LDA predicts that hexagonal CsRbMg2Cl6 [#187] (remark: doubtful: it includes the strain energy of another functional's geometry) has a mixing energy relative to CsMgCl3 and RbMgCl3 in the P63/mmc structure of 1.844 meV atom⁻¹.